crystal & space group & functional & remark & mixing energy relative to TiFeO3 and TiCoO3 in the R-3 structure [meV per atom] \\
\hline
rhombohedral Ti2FeCoO6 & R3, no. 146 & rSCAN & doubtful: it includes the strain energy of another functional's geometry & 0.144 \\